Simulation summary

tetragonal LaRh₂Zn₂ (I4/mmm)
functional: DFT (r2SCAN)
unscreened free-carrier plasma energy ħω_p: 4.14 eV
lowest unscreened intraband plasma energy over electric-field directions: 3.66 eV
lowest volume plasmon energy E_p: 10.92 eV
−Re(ε)/Im(ε) at a wavelength of 633 nm: 0.06
α_s (opaque sample): 43 %
VLT (10 nm film): 23 %

hexagonal Sr₃SbAs₂ (P6̄2m)
functional: r2SCAN+rVV10
shear modulus μ: 23.6 GPa
E: 59.3 GPa
lateral contraction ratio ν: 0.26
volumetric mass density: 4.51 g/cm³
bulk modulus −V(∂P/∂V): 40.8 GPa
A^U: 0.08

monoclinic La₂NiGa (P2₁/m)
functional: DFT (r2SCAN)
reflectance at 450 nm: 54 %
reflectance at 550 nm: 54 %
reflectance at 633 nm: 54 %
reflectance at 650 nm: 54 %

tetragonal HfTiNbPt (P4mm)
functional: DFT (r2SCAN)
imaginary dielectric function ε_2 (interband only) at 0.5 eV: 78
imaginary dielectric function ε_2 (interband only) at 0.75 eV: 62
imaginary dielectric function ε_2 (interband only) at 1 eV: 45
imaginary dielectric function ε_2 (interband only) at 1.25 eV: 34
imaginary dielectric function ε_2 (interband only) at 1.5 eV: 31
imaginary dielectric function ε_2 (interband only) at 2 eV: 24